DFT results

crystal; functional; remark; Nb-H bond length in the transition state (breaking bond) [Å]; magnitude of the imaginary frequency at the transition state in the rigid-slab approximation [cm⁻¹]; net QTAIM charge on the adsorbate in the transition state [e]; zero-point vibrational energy correction to the forward reaction barrier [eV]
the reaction NbH2* → NbH* + H* on Si-terminated NbSi2(10-12); rev-vdW-DF2; the surface itself rearranges; 2.74; 442; -0.29; -0.05